Simulation summary

Crystal & Symmetry & Theory & Binding energy of the lowest singlet exciton by the Bethe-Salpeter equation [eV] & Height of the first bright exciton above the lowest singlet [meV] & Total oscillator strength of the first bright exciton [per nm³] & Best-polarised oscillator strength of the first bright exciton [per nm³] & Height of the lowest singlet exciton above the lowest triplet [meV] \\
\hline
orthorhombic CuRbSe & Cmcm, orthorhombic & the Bethe-Salpeter equation (on r²SCAN's bands) & 0.677 & 0.000 & 2.72 & 8.2 & 76.9 \\